DFT results

wurtzite zinc telluride, from an initial WZ structure
functional: r²SCAN+D3(BJ)
remark: doubtful: it includes the strain energy of another functional's geometry
ΔE relative to P63mc (form 1): 3.47 meV/atom

4H-ZnSe (P63mc), started as P63mc (form 2)
functional: LDA
remark: doubtful: it includes the strain energy of another functional's geometry
ΔE relative to P63mc (form 1): 1.18 meV/atom